DFT results

At the DFT-PBEsol level, ordered Cd0.5Zn0.5Te(110) in I-42d (6.7 Å film) shows a surface energy of 0.32 J/m2.
At the SevenNet-l3i5+D3(BJ) (machine-learned potential) level, the (100) surface of PbMgO2 in P4/nmm (4.8 Å film) shows a surface energy of 1.22 J/m2.
Experiment gives TiO2 (rutile, P42/mnm) a mean surface energy of 2.2 J/m² (anhydrous surface). At the r²SCAN+rVV10 level, rutile TiO2(110) in P42/mnm (6.4 Å film) shows a surface energy of 0.72 J/m2.
According to PET-OMat-S (machine-learned potential), intermetallic CoAl(10-10) in R-3m (5.4 Å film) has a surface energy of 1.72 J/m2.
According to r²SCAN+rVV10, the (11-20) surface of Ga2Al2PAs3 in R3m (5.9 Å film) (remark: doubtful: it includes the strain energy of another functional's geometry) has a surface energy of 1.00 J/m2.
At the DFT-PBEsol level, the (001) surface of rutile HfO2 in P42/mnm (8.1 Å film) (remark: doubtful: it includes the strain energy of another functional's geometry) shows a surface energy of 2.14 J/m2.
According to PET-MAD-S 1.6 (machine-learned potential), the (010) face of scandium copper indium oxide (ScCu3In2O6) in C2/m (14.8 Å film) has a surface energy of 1.06 J/m2.
According to Tersoff (force field), the (11-20) surface of CSi2 in P3m1 (6.4 Å film) has a surface energy of 1.73 J/m2.